monoclinic ZrO2, C_O–La_Zr complex, charge -1, on the O site with 4 Zr at 2.15 to 2.27 Å
functional: DFT (r2SCAN)
q_Bader(O) for one atom 3.1 Å from the defect center: -1.30 e
q_Bader(O) for one atom 3.2 Å from the defect center: -1.29 e
average net Bader charge of 2 oxygen atoms at a distance of 3.3 Å from the defect centre: -1.33 e
q_Bader(O) for one atom 3.5 Å from the defect center: -1.34 e
q_Bader(O) for one atom 3.6 Å from the defect center: -1.29 e

[Rh(C2H3N3)(OH)(H2O)4]2+ in water, octahedral, singlet, ligand bound by 1 ring N, protonated at ring N; ligand, in any protonation state: 1,2,4-triazole
functional: ωB97M-V/SMD//B3LYP-D4 with 12 explicit outer waters
total outer-water charge (IAO): 0.50 e

N vacancy near the interface of SiO2 on Si3N4 (model 2), 0.4 Å into the amorphous SiO2 from interface 2, at a site bonded to 3 Si
functional: DFT (r2SCAN)
remark: one site in one model; a metastable level in HSE06; the defect moves or rebonds away from this site; the same calculation in HSE06 missed its lab check
thermodynamic transition level ε(0/-1) relative to the valence band maximum of amorphous Si3N4: 1.32 eV

zinc-blende ZnTe, V_Zn defect, net spin 0 μB at charge 0 and 1 μB at charge -1
functional: HSE06 + one-dimensional multiphonon theory
remark: the spin is unsure; one vibration describes it poorly; other routes probably dominate; such values missed their lab check badly, and real capture can be far faster
direct multiphonon electron capture cross-section at 300 K, charge state 0: 6.6e-19 cm²
direct multiphonon electron capture cross-section at 150 K, charge state 0: 1.4e-19 cm²
direct multiphonon electron capture cross-section at 450 K, charge state 0: 1.2e-18 cm²
Cn (300 K, direct multiphonon capture, defect charge q = 0 before capture): 2.3e-11 cm³/s
activation energy of the electron capture cross-section near 300 K, charge state 0: 0.05 eV

amorphous multicomponent oxide with In, Ga and Zn cations in a mole ratio of 1:4:1, O atom (bonded to 1 In, 1 Ga and 1 Zn at 1.84 to 2.07 Å), defect-free, quenched sample 6
functional: HSE06 on r2SCAN geometries
remark: such values missed their lab check; a learned potential made the glass; the sign means little, as η is near 1
oxygen-17 quadrupolar coupling C_Q: 5.88 MHz

fourth intermediate in the aqueous cleavage of the Si-N bond of SiF3-NHSi(OH)3 (a cluster model of silicon nitride) by H3PO4, 3 further explicit waters, etchant at 1 mol/L, associative path; at this point: adduct
functional: ωB97M-V/SMD//B3LYP-D4
Si-N Wiberg bond order (bond to the leaving group): 0.41
intrinsic atomic orbital partial charge on the central silicon atom: 1.93 e
net atomic charge of the leaving N from IAO population analysis: -0.97 e

interstitial N2 molecule in a-InZnO with In:Zn = 5:1, mean over sites beside voids
functional: DD-PBE0
remark: a learned potential made the glass; not checked against measurements; a lower hop is often missed; one hop doesn't show how mobile it is
lowest Em (single N2 hop, q = 0): 1.76 eV

C on Si's site with added F near the interface of nitrided SiO2 on the polar faces of 4H-SiC, 5.8 Å into the 4H-SiC from interface 1, the Si face, (0001), of 4H-SiC against nitrided SiO2
functional: DFT (r2SCAN)
remark: one site in one model; a metastable level in HSE06; the same calculation in HSE06 missed its lab check
position of the +1/0 charge transition level relative to the valence-band maximum of 4H-SiC: 1.62 eV
position of the 0/-1 charge transition level relative to the valence-band maximum of 4H-SiC: 1.29 eV